First-principles data

optPBE-vdW run on Ti₄Co₇Ge₆ (Im-3m), vanadium substitutional on germanium, site fraction 1/12 (remark: doubtful: it includes the strain energy of another functional's geometry) finished: energy of substitution = 0.9 eV
r2SCAN run on Zr₂NbSi₂ (P4/mbm), neutral antisite niobium on the zirconium sublattice (Nb_Zr), 30-atom supercell finished: near-Fermi-level density of states (DOS, window half-width ≈ 0.4 eV) = 0.429 states/eV per atom
r2SCAN+SOC run on MgHf2C (R3m), Si substituting for C, 1 in 7 (remark: doubtful: it includes the strain energy of another functional's geometry) finished: energy of substitution = 2.7 eV
r2SCAN+SOC run on TiNb₂SiGe₅ (C2) finished: near-Fermi-level density of states (DOS, window half-width ≈ 0.4 eV) = 0.297 states/eV per atom, mixing enthalpy with respect to C222 TiNb₂Ge₆ and C222 TiNb₂Si₆ = 11.44 meV atom⁻¹
MS1 run on ThPbI2Br4 (Cc) (remark: doubtful) finished: average electron effective mass = 1.28 m_0
r2SCAN run on TiAu₃Zn₃ (R-3) (remark: doubtful) finished: elastic tensor component C44 = 38.07 GPa, Poisson's ratio νH in the Hill approximation = 0.360, polycrystalline longitudinal sound velocity = 3.793 km/s, isotropic aggregate VS = 1.775 km/s, Debye temperature from elastic constants = 231.9 K
bond-order (force field) run on wurtzite CdSe (10-10), 14.9-Å-thick slab finished: surface energy γ = 0.6 J/m2
mBEEF run on Sc₂PtPd, thin (110)-oriented layer, ~9 Å thick, outermost Pd replaced by Li finished: workfunction = 3.7 eV
HSE06 run on Pt₄Au₅ (110) (I4/mmm), 6.0-Å-thick slab finished: calculated bandgap energy = 0.0 eV
PBEsol run on Ca₃NSb (P6₃/mmc), tellurium substitutional on antimony (Te_Sb), site fraction 1/6 finished: calculated widest gap in the density of states around EF = 0.669 eV, calculated highest occupied to lowest unoccupied eigenvalue gap = 0.000 eV
r2SCAN run on SrMgAg (100) (P4/nmm), 6.8-Å-thick slab finished: workfunction = 3.0 eV
r2SCAN run on BaS₂ (C2/c), tellurium substitutional on sulfur (Te_S), site fraction 1/16 finished: lattice parameter a = 9.460 angstrom, cell length b = 4.816 angstrom, lattice constant c = 9.129 angstrom, avg. dopant–NN distance = 2.447 angstrom, ΔV/V (per-atom volumes) = 2.504 %